First-principles data

Ba3Sr3Pb2SO (I-42m, #121) by SevenNet-0 (machine-learned potential) → maximum phonon frequency at Γ (simulation cell) 263.6 cm^-1
ordered WS1.5Se0.5 (P-6m2, #187), neutral W monovacancy (VW) (site 2 of 3), pure-element reservoirs, 36-atom supercell by PBE+D3(BJ) → ΔE_f 5.28 eV